First-principles data

| Compound | Symmetry | Case | Theory | Calculated smallest direct gap [eV] | experiment |
|---|---|---|---|---|---|
| LiInS2 | Pna21 | +2.25% shear strain between [100] and [010] | r²SCAN | 2.621 | unstrained LiInS2 (orthorhombic, Pna21): band gap 3.57 eV |
| CdZn3Te4 | Amm2 | +2.4% uniaxial strain along [001] | HSE06@PBE | 1.550 | - |